{"compound": "LiAg2VO4 (lithium silver vanadium oxide)", "space_group": "I-42m", "method": "DFT (r2SCAN)", "atomic volume [A^3/atom]": 13.2}
{"compound": "GdBi3O6", "space_group": "P21/m", "method": "r²SCAN+rVV10", "total magnetic moment per atom [μB per atom]": 0.00}
{"compound": "InGaS2 (indium gallium sulfide)", "space_group": "P6_3mc", "method": "hybrid DFT (HSE06)", "computed bandgap [eV]": 1.97}
{"compound": "As2O3", "space_group": "Pnn2", "method": "r²SCAN+D4", "E_f [eV per atom]": -1.12, "lab value": "As2O3 (phase not stated): formation enthalpy = -156.4 kcal/mol (298 K)"}